rev-vdW-DF2 run on Ru(acac)2(CO)2 adsorbed on Ru(0001) precovered with 7.5 O per nm², 1.59 nm² cell, acac: acetylacetonate (remark: this method missed its lab check on clean surfaces) finished: ΔE_ads (negative for stable adsorption) = -1.96 eV, adsorption energy penalty vs. the clean surface (positive = weaker binding) = 0.92 eV
r²SCAN+rVV10 run on SiH3(NMe2) adsorbed on AlN(0001), with OH on three in four of the top Al atoms and H2O on the rest, coverage 1.00 per nm², intact (remark: not checked against measurements; the slab has an unscreened polarization field; the surface is metastable, as it has a lower form; at best metastable, as a reacted form is lower in r2SCAN+rVV10) finished: binding energy to the surface (negative if bound) = -0.59 eV